Calculated properties

H2(a) → 2 H(a) over Rh(100) / rev-vdW-DF2 (remark: this method missed its lab check; it probably has a faster way to split; no saddle was found on the path) / proposed-path barrier height above the adsorbed initial state 0.01 eV / E_max(proposed path) − E(gas-phase reactant) -0.04 eV
MoF5* dissociation to MoF4* + F* over Si-precovered, Si-terminated tetragonal MoSi2(112) (16.9 adatoms/nm²), 1.24 nm² surface supercell / r2SCAN+rVV10//rev-vdW-DF2 (remark: the same calculation in rev-vdW-DF2 missed its lab check on clean surfaces' barriers; the surface itself rearranges; the layer rearranges into a lower form than its reference; an adsorbed state may be short-lived; a ligand has nearly left the adsorbed molecule; the layer has a lower arrangement that the search missed; counts from the reactant's rearranged layer; no saddle, as the path falls straight to the products; the top lies below the separated reactants or products) / proposed-path barrier height above the adsorbed initial state -0.04 eV
bond-breaking step O3* → O2* + oxygen adatom on iridium (111) with a preadsorbed CO density of 7.8 nm⁻², 1.03 nm² surface supercell / rev-vdW-DF2 (remark: this method missed its lab check on clean surfaces' barriers; the layer rearranges into a higher form than its reference, and a lower one may exist; an adsorbed state may be short-lived; it may split as it lands; no saddle, as the path falls straight to the products; the top lies below the separated reactants or products) / proposed-path barrier height above the adsorbed initial state -0.08 eV
the reaction Ni(PF3)* → Ni* + PF3* on Ni/Si-terminated NiSi(010) (axes b < a < c) / RPBE//rev-vdW-DF2 (remark: the surface itself rearranges; no saddle, as the path falls straight to the products; the top lies below the separated reactants or products) / proposed-path barrier height above the adsorbed initial state 0.38 eV
NbF5* scission to NbF4* + F* on Si-terminated NbSi2 (10-12) precovered by 13.7 F nm⁻², 1.53 nm² surface supercell / rev-vdW-DF2 (remark: this method missed its lab check on clean surfaces' barriers; the surface itself rearranges; an adsorbed state may be short-lived; it may split as it lands; the layer rearranges into a higher form than its reference, and a lower one may exist; may include a further rebuilding of the surface; no saddle, and the path may rise further) / proposed-path barrier height above the adsorbed initial state 2.76 eV
splitting of Al(CH3)3Cl* into co-products Al(CH3)2Cl* and CH3* on the (321) face of molybdenum / RPBE//rev-vdW-DF2 (remark: no saddle, as the path falls straight to the products; further bonds break past the saddle) / proposed-path barrier height above the adsorbed initial state 0.09 eV
cleavage of Al(C2H5)I* into Al(C2H5)* + I* on a D0₂₃ ZrAl3(110) slab terminated by Al / r2SCAN+rVV10//rev-vdW-DF2 (remark: the same calculation in rev-vdW-DF2 missed its lab check; no saddle was found on the path) / proposed-path barrier height above the adsorbed initial state 0.00 eV
reaction Al(C2H5)3* → Al(C2H5)2* + C2H5* on Al-terminated θ-CuAl2(001) precovered with 3.3 (Cp) per nm², 1.83 nm² surface supercell / rev-vdW-DF2 (remark: this method missed its lab check on clean surfaces' barriers; the surface itself rearranges; the layer rearranges into a higher form than its reference, and a lower one may exist; the search may have missed a lower arrangement of the layer; the barrier may be far too high, as the top wasn't joined to the reactant; getting through the layer probably has a higher barrier; no saddle, as the path falls straight to the products) / proposed-path barrier height above the adsorbed initial state 1.63 eV / E_max(proposed path) − E(gas-phase reactant) 0.62 eV
RuOF4* → RuF4* + O* on Ru(0001) precovered with 11.8 Si/nm², 1.02 nm² surface supercell / RPBE//rev-vdW-DF2 (remark: the surface itself rearranges; an adsorbed state may be short-lived; it may split as it lands; the layer has a lower arrangement that the search missed; no saddle was found on the path; further bonds break past the saddle) / proposed-path barrier height above the adsorbed initial state 0.00 eV
IrCl(CO)3* dissociation to Ir(CO)3* + Cl* on the Al/Ir termination of IrAl(110), Cl-precovered at 5.9 nm⁻², 1.02 nm² surface supercell / rev-vdW-DF2 (remark: this method missed its lab check on clean surfaces' barriers; the layer rearranges into a higher form than its reference, and a lower one may exist; an adsorbed state may be short-lived; the barrier may be far too high, as the top wasn't joined to the reactant; no saddle, as the path falls straight to the products) / proposed-path barrier height above the adsorbed initial state 0.58 eV
AlHCl2(a) → AlCl2(a) + H(a) on the Co(0001) facet / rev-vdW-DF2 (remark: this method missed its lab check; a bond is so stretched that an adsorbate may be little more than its pieces; no saddle, as the path falls straight to the products; the top lies below the separated reactants or products) / proposed-path barrier height above the adsorbed initial state -0.07 eV
the reaction IrCl3* → IrCl2* + Cl* on Si-terminated IrSi(011) (axes b < a < c) precovered with 7.6 Si per nm², 1.57 nm² cell / r2SCAN+rVV10//rev-vdW-DF2 (remark: the same calculation in rev-vdW-DF2 missed its lab check on clean surfaces' barriers; an adsorbed state may be short-lived; it may split as it lands; no saddle, as the path falls straight to the products) / proposed-path barrier height above the adsorbed initial state 0.12 eV
elementary step Ni(CO)4* + * → Ni(CO)3* + CO* on Al-terminated NiAl(100) / RPBE//rev-vdW-DF2 (remark: it probably has a faster way to split; no saddle, as the path falls straight to the products; the top lies below the separated reactants or products) / proposed-path barrier height above the adsorbed initial state -0.02 eV / E_max(proposed path) − E(gas-phase reactant) -0.60 eV
reaction Ru(C6H6)(chd)* → Ru(C6H6)* + chd* on Al-terminated RuAl(100) precovered with 1.9 CH3CH(CH2)CH3 per nm², 1.61 nm² cell, chd: 1,3-cyclohexadiene / RPBE//rev-vdW-DF2 (remark: no saddle, and the path may rise further; the reactant is unbound in this method, so this means little) / proposed-path barrier height above the adsorbed initial state 3.60 eV
reaction Rh(CH2CHCH2)(CO)2* → Rh(CH2CHCH2)(CO)* + CO* on Si-terminated MnP-type RhSi(011) (axes b < a < c) precovered with 12.6 H per nm², 1.58 nm² surface supercell / RPBE//rev-vdW-DF2 (remark: the layer rearranges into a higher form than its reference, and a lower one may exist; the surface itself rearranges; no saddle was found on the path; the reactant is unbound in this method, so this means little) / proposed-path barrier height above the adsorbed initial state 1.07 eV
SiI2CH3(a) → SiICH3(a) + I(a) on Ti5Si3(0001)-Si/Ti / optB88-vdW//rev-vdW-DF2 (remark: the same calculation in rev-vdW-DF2 missed its lab check; the program warned about an electronic state; no saddle was found on the path) / proposed-path barrier height above the adsorbed initial state 0.65 eV
the reaction Pt(CH3)* → Pt* + CH3* on Pt(111) / rev-vdW-DF2 (remark: this method missed its lab check; the barrier may be far too high, as the top wasn't joined to the reactant; no saddle, as the path falls straight to the products) / proposed-path barrier height above the adsorbed initial state 0.64 eV
reaction Mo((CH3)3CN)(N(CH3)2)2* → Mo(N(CH3)2)2* + (CH3)3CN* on Si-terminated Mo5Si3(110) / r2SCAN+rVV10//rev-vdW-DF2 (remark: the same calculation in rev-vdW-DF2 missed its lab check; no saddle was found on the path) / proposed-path barrier height above the adsorbed initial state 0.46 eV
Al(C2H5)3(ads) → Al(C2H5)2(ads) + C2H5(ads) on the Al-terminated (110) surface of Al3Ta at a C2H5 precoverage of 5.0 nm⁻², 1.4 nm² surface supercell / r2SCAN+rVV10//rev-vdW-DF2 (remark: the same calculation in rev-vdW-DF2 missed its lab check on clean surfaces' barriers; it may split as it lands; the layer rearranges into a higher form than its reference, and a lower one may exist; no saddle, and the path may rise further) / proposed-path barrier height above the adsorbed initial state 1.58 eV
Hf(HF)N* formation from Hf(NH)F* on Hf/N-terminated HfN(100) / RPBE//rev-vdW-DF2 (remark: probably too high; no saddle, and the path may rise further; a reactant or product has no intact minimum) / proposed-path barrier height above the adsorbed initial state 2.80 eV
reaction Co(iPr-dad)2* → Co(iPr-dad)* + iPr-dad* on Co/Si-terminated CoSi(100) precovered with 2.6 CH3 per nm², 1.56 nm² cell, iPr-dad: 1,4-diisopropyl-1,4-diazabutadiene / RPBE//rev-vdW-DF2 (remark: the program warned about an electronic state; no saddle, and the path may rise further; the reactant is unbound in this method, so this means little) / proposed-path barrier height above the adsorbed initial state 2.05 eV
reaction Al(C2H5)2(dmap)* → Al(C2H5)(dmap)* + C2H5* on Al-terminated Ni2Al3(10-11), dmap: 1-dimethylamino-2-propoxide / rev-vdW-DF2 (remark: this method missed its lab check; no saddle was found on the path) / proposed-path barrier height above the adsorbed initial state 0.39 eV / E_max(proposed path) − E(gas-phase reactant) -1.57 eV
WSi2(112) surface reaction WF6* → WF5* + F* (tetragonal structure, Si-terminated slab, 14.5 at./nm² of preadsorbed F), 1.24 nm² surface supercell / rev-vdW-DF2 (remark: this method missed its lab check on clean surfaces' barriers; the surface itself rearranges; the layer rearranges into a lower form than its reference; the barrier may be too high, as the path starts above the reactants' lowest state; counts from the reactant's rearranged layer; the top may be too high, as its layer is in a higher form than the reactant's; may include a further rebuilding of the surface; no saddle, and the path may rise further) / proposed-path barrier height above the adsorbed initial state 1.33 eV